Simulation summary

GeSb2SeTe3 (space group R3m), +2.4% uniaxial strain along [0001], other dimensions held; PBEsol (remark: doubtful); electronic DOS in a window of about ±0.2 eV centered on the Fermi energy: 0.205 states/eV per atom
As2CCa3Zr (space group P-6m2, No. 187); PBE; electronic DOS in a window of about ±0.2 eV centered on the Fermi energy: 0.405 states/eV per atom
HfTi3C4 (space group C2/m); LDA; electronic DOS in a window of about ±0.2 eV centered on the Fermi energy: 0.151 states/eV per atom
Ag2LiP (space group Fm-3m, No. 225); LDA; electronic DOS in a window of about ±0.2 eV centered on the Fermi energy: 0.122 states/eV per atom
Ni3Pt (space group P-6m2, No. 187), keeping the Ni3Fe lattice; PBE; electronic DOS in a window of about ±0.2 eV centered on the Fermi energy: 1.861 states/eV per atom; average Fermi velocity: 2.201 10⁵ m/s; spin polarization ratio near the Fermi energy: -78.77 %; largest local magnetic moment (spin contribution): 0.659 μ_B; isotropically averaged Drude plasma energy: 6.545 eV; Drude ħω_p (ab-plane component): 6.895 eV
CaSr (space group P4/mmm, No. 123); PBEsol; electronic DOS in a window of about ±0.2 eV centered on the Fermi energy: 1.232 states/eV per atom; average Fermi velocity: 2.773 10⁵ m/s
Cd2Pb2SSe2Te (space group P4/mmm, No. 123); PBE; electronic DOS in a window of about ±0.2 eV centered on the Fermi energy: 0.185 states/eV per atom
CoGeNiSi (space group Pmn21, No. 31); rev-vdW-DF2; electronic DOS in a window of about ±0.2 eV centered on the Fermi energy: 0.370 states/eV per atom
Al5GeSn2 (space group P3m1, No. 156); optB88-vdW; electronic DOS in a window of about ±0.2 eV centered on the Fermi energy: 0.409 states/eV per atom
GeNi2Si (space group Pmm2, No. 25); PBE+D2; electronic DOS in a window of about ±0.2 eV centered on the Fermi energy: 0.321 states/eV per atom; average Fermi velocity: 5.731 10⁵ m/s
rutile palladium(IV) oxide, external pressure of 8 GPa; PW91; electronic DOS in a window of about ±0.2 eV centered on the Fermi energy: 0.805 states/eV per atom
Co8RhRu (space group P3m1, No. 156), uniaxial strain ∥ [11-20]: -2%; PBE; electronic DOS in a window of about ±0.2 eV centered on the Fermi energy: 1.030 states/eV per atom; spin polarization ratio near the Fermi energy: -36.78 %; largest local magnetic moment (spin contribution): 1.732 μ_B; ΔE vs. the undeformed cell: 4.885 meV atom⁻¹; uniaxial stress (tension positive): -6.639 GPa
TaPtS3Se, sheet; PBE; electronic DOS in a window of about ±0.2 eV centered on the Fermi energy: 0.621 states/eV per atom
Ge2S5Sb2 (space group P-3m1, No. 164), keeping the Ge2Ga2S5 lattice; PW91 (remark: doubtful); electronic DOS in a window of about ±0.2 eV centered on the Fermi energy: 0.046 states/eV per atom
NbO4W (space group Cmmm, No. 65), +0.8% (001) biaxial strain; AM05 (remark: doubtful: the average over energy may be far from the value at the Fermi level itself, and can even change the other way); electronic DOS in a window of about ±0.2 eV centered on the Fermi energy: 0.482 states/eV per atom
AuMn (space group Pm-3m, No. 221); PBE+SOC (remark: not the ground state); electronic DOS in a window of about ±0.2 eV centered on the Fermi energy: 0.612 states/eV per atom; average Fermi velocity: 5.284 10⁵ m/s; largest local magnetic moment (spin contribution): 3.756 μ_B [experiment: AuMn (body-centred tetragonal, c/a < 1, P4/mmm): ordered moment 4.2 μB (for Mn)]
NbReS2Se2 (space group R3m, No. 160), +1% (0001) biaxial strain; PBE+D3(BJ) (remark: doubtful: the average over energy may be far from the value at the Fermi level itself, and can even change the other way); electronic DOS in a window of about ±0.2 eV centered on the Fermi energy: 0.659 states/eV per atom
NiAs-type PtSb (space group P63/mmc); LDA; electronic DOS in a window of about ±0.2 eV centered on the Fermi energy: 0.482 states/eV per atom; average Fermi velocity: 7.482 10⁵ m/s
In2S (space group Pn-3m); r2SCAN (remark: doubtful); electronic DOS in a window of about ±0.2 eV centered on the Fermi energy: 0.713 states/eV per atom
MoH (space group P42/mmc); rev-vdW-DF2; electronic DOS in a window of about ±0.2 eV centered on the Fermi energy: 0.572 states/eV per atom; average Fermi velocity: 4.913 10⁵ m/s
Sb (elemental antimony) (space group P63/mmc, No. 194); PBE (remark: doubtful); electronic DOS in a window of about ±0.2 eV centered on the Fermi energy: 0.461 states/eV per atom
Cr3InN4 (space group Pm-3m); PBE (remark: not the ground state; doubtful); electronic DOS in a window of about ±0.2 eV centered on the Fermi energy: 0.363 states/eV per atom; spin polarization ratio near the Fermi energy: 65.59 %
δ′-dititanium nitride, -1% (100) biaxial strain; LDA; electronic DOS in a window of about ±0.2 eV centered on the Fermi energy: 0.439 states/eV per atom
AlLa2O6Ru (space group I4/m, No. 87), -1% (001) biaxial strain; PBEsol; electronic DOS in a window of about ±0.2 eV centered on the Fermi energy: 0.429 states/eV per atom; spin polarization ratio near the Fermi energy: -84.89 %; largest local magnetic moment (spin contribution): 0.538 μ_B; ΔE vs. the undeformed cell: 2.502 meV atom⁻¹; average in-plane stress (tensile positive): -3.558 GPa
VMoN2 (space group P-6m2); PBEsol; electronic DOS in a window of about ±0.2 eV centered on the Fermi energy: 0.473 states/eV per atom; average Fermi velocity: 4.256 10⁵ m/s
N5Nb4Ta (space group Amm2, No. 38); r2SCAN; electronic DOS in a window of about ±0.2 eV centered on the Fermi energy: 0.073 states/eV per atom
Hf2Ti3N5 (space group Immm), -1.5% biaxial strain in the (010) plane; PBEsol; electronic DOS in a window of about ±0.2 eV centered on the Fermi energy: 0.350 states/eV per atom; ΔE vs. the undeformed cell: 10.61 meV atom⁻¹; average in-plane stress (tensile positive): -11.34 GPa
MoS2Se2Ta, two-dimensional crystal; PBEsol; electronic DOS in a window of about ±0.2 eV centered on the Fermi energy: 0.605 states/eV per atom
PtSi (platinum monosilicide) (space group Pm-3m, No. 221); PBE; electronic DOS in a window of about ±0.2 eV centered on the Fermi energy: 0.354 states/eV per atom; average Fermi velocity: 9.195 10⁵ m/s
Al2NiZnZr2 (space group C2/m, No. 12), (001)-plane biaxial strain: -3%, cell clamped out of plane; PBEsol; electronic DOS in a window of about ±0.2 eV centered on the Fermi energy: 0.675 states/eV per atom; ΔE vs. the undeformed cell: 29.54 meV atom⁻¹; average in-plane stress (tensile positive): -10.16 GPa
N2TiZr (space group P-6m2, No. 187); LDA; electronic DOS in a window of about ±0.2 eV centered on the Fermi energy: 0.265 states/eV per atom
Cs2TeBrF6 (space group Fm-3m); optB88-vdW; electronic DOS in a window of about ±0.2 eV centered on the Fermi energy: 0.433 states/eV per atom